trigonal Pt₃V₂S₄Se₆ in P3m1 (+1.5% biaxial strain in the (0001) plane) was studied in r²SCAN+D3(BJ), where its electronic DOS in a window of about ±0.4 eV centered on the Fermi energy equals 0.427 states/eV per atom, its spin polarization near EF equals 69.94 %, its maximum local spin moment equals 1.562 μB, its strain energy per atom equals 3.548 meV/atom and its average in-plane normal stress (+ tensile, − compressive) equals 1.814 GPa.
Within PET-MAD-S 1.6 (machine-learned potential), orthorhombic Rh-Pt compound Rh₃Pt₄ in Immm (-1.2% uniaxial strain along [001]) is found to have an atomic volume of 14.6 Å^3/atom.